formula, case, functional, remark, reactive adsorption energy from the gas (negative if exothermic) [eV]
"HfCl₄ on O-precovered Mo(110) (half monolayer, threefold hollows, 2×1 periodicity)", "coverage 0.89 per nm², reacted: split into HfCl3 (on Mo and O) and Cl (on Mo), 1 Hf-Cl bond opened", r2SCAN+rVV10, not checked against measurements; other products may be lower, -2.80
MeCHO adsorbed on amorphous SiO2 with 4.1 OH per nm², "coverage 0.69 per nm², reacted: its O on 1 Si, 1 of its C on 1 O, inserted into a surface bond, and in the surface 1 Si-O bond opened", rev-vdW-DF2//r2SCAN+rVV10, "the same calculation in r2SCAN+rVV10 missed its lab check; one small patch, and a learned potential made the glass; the surface is metastable, as it has a lower form; other products may be lower", -1.45
"SF6 adsorbed on bare Si(100), with buckled dimers (p(2×2))", "coverage 0.85 per nm², reacted: split into SF3 (on Si) and 3 × F (on Si), 3 S-F bonds opened", ωB97M-V//r2SCAN+rVV10, the same calculation in r2SCAN+rVV10 missed its lab check; other products may be lower, -9.40
Si₂Cl₆ adsorbate on a clean amorphous InGaZnO₄ substrate, "coverage 0.86 per nm², reacted: split into Si2Cl5 (on O and Zn) and Cl (on Ga), 1 Si-Cl bond opened", HSE06-D3//r2SCAN+rVV10, "not checked against measurements; one small patch, and a learned potential made the glass; other products may be lower", -3.58
HfCl₄ precursor or reactant on an unpassivated α-Al₂O₃(0001) surface, "coverage 0.73 per nm², reacted: split into HfCl3 (on Al and O) and Cl (on Al), 1 Hf-Cl bond opened", r2SCAN+rVV10, not checked against measurements; other products may be lower, -4.51
"SiMeCl3 adsorbed on bare Ge(100), with buckled dimers (p(2×2))", "coverage 0.78 per nm², reacted: split into SiCH3Cl2 (on Ge) and Cl (on Ge), 1 Si-Cl bond opened", ωB97M-V//r2SCAN+rVV10, the same calculation in r2SCAN+rVV10 missed its lab check; other products may be lower, -1.85
GaEt3 adsorbed on bare NiAl(110), "coverage 1.08 per nm², reacted: split into GaC4H10 (on Al and Ni) and C2H5 (on Al and Ni), 1 Ga-C bond opened", r2SCAN+rVV10, this method missed its lab check; other products may be lower, -1.58
MoOCl4 adsorbed on bare Rh(111), "coverage 1.01 per nm², reacted: split into MoOCl2 (on Rh) and 2 × Cl (on Rh), 2 Mo-Cl bonds opened", vdW-DF2, the same calculation in r2SCAN+rVV10 missed its lab check; other products may be lower, -3.00
"WF₆ adsorbed on amine-functionalized monoclinic HfO₂(001) with bridging NH₂ and bridging OH at 3.8 and 3.8 per nm², respectively", "coverage 0.95 per nm², reacted: split into WNH2F5 (with NH2 from the surface, on Hf and O) and F (on Hf), 1 W-F bond opened", r2SCAN+rVV10, "not checked against measurements; the surface is metastable, as it has a lower form; other products may be lower", -2.06
adsorbed O₃ on the distorted bare c-TaN(100) surface, "coverage 0.65 per nm², reacted: split into 3 × O (on Ta), 2 O-O bonds opened", rev-vdW-DF2, "the same calculation in r2SCAN+rVV10 missed its lab check; the thin slab distorts; the surface is metastable, as it has a lower form; other products may be lower", -13.75
COS over a complete fcc-hollow H adlayer on Ru(0001), "coverage 0.99 per nm², reacted: CHSO (with H from the surface, on Ru)", rev-vdW-DF2, not checked against measurements; other products may be lower, -0.72
"SiCl₄ over fluorinated c-In₂O₃(111) (bixbyite, 3.4 F_br per nm²)", "coverage 0.56 per nm², reacted: split into SiCl3 (on In and O) and Cl (on In), 1 Si-Cl bond opened", r2SCAN+rVV10, not checked against measurements; other products may be lower, -1.98
"WF₆ on clean Si₀.₅Ge₀.₅(100), p(2×2) reconstruction with asymmetric (buckled) dimers", "coverage 0.82 per nm², reacted: split into WF5 (on Ge and Si) and F (on Si), 1 W-F bond opened", rev-vdW-DF2//r2SCAN+rVV10, the same calculation in r2SCAN+rVV10 missed its lab check; one random arrangement of the alloy; other products may be lower, -1.66
TiCl4 adsorbed on bare bixbyite Y2O3(111), "coverage 0.52 per nm², reacted: split into TiCl3 (on O) and Cl (on Y), 1 Ti-Cl bond opened", HSE06-D3//r2SCAN+rVV10, not checked against measurements; other products may be lower, -4.18
β-phase Si₃N₄(0001) with 6.0 NH₂ and 6.0 NH per square nanometre and W(CO)₆ adsorbed on it, "coverage 0.67 per nm², reacted: WC6H2NO6 (with NH2 from the surface, on Si)", rev-vdW-DF2//r2SCAN+rVV10, not checked against measurements; other products may be lower, -0.30
"AlMe3 adsorbed on bare TiN(111), ending in Ti", "coverage 1.08 per nm², reacted: split into AlC2H5 (on Ti), CH3 (on Ti) and H (on Ti), 1 Al-C and 1 C-H bonds opened", r2SCAN+rVV10, "this method missed its lab check; the slab's magnetism is unchecked; the slab's magnetism is probably much exaggerated; counts from the monomer, though the vapour can be largely dimers; other products may be lower", -5.53